Calculated properties

* Hf3ZrS7Te (P3m1), zirconium-site tantalum (Ta_Zr), 1 out of 4: HSE06+D3(BJ) ΔE_sub 1.92 eV
* InBiS, Se substituting for S in a sheet, 1 in 12: r2SCAN+D3(BJ)+SOC (remark: doubtful: it includes the strain energy of another functional's geometry) ΔE_sub 0.16 eV
* Sn3Br2I4 (P-3m1), tin-site antimony (Sb_Sn) (next to 3 Br and 3 I), 1 out of 12: HSE06 hybrid DFT (remark: doubtful: it includes the strain energy of another functional's geometry) ΔE_sub 2.09 eV
* Sn3Si5 (Pm), Bi substituting for Sn (site 1 of 3), 1 in 12: DFT-LDA (remark: doubtful: it includes the strain energy of another functional's geometry) ΔE_sub 0.99 eV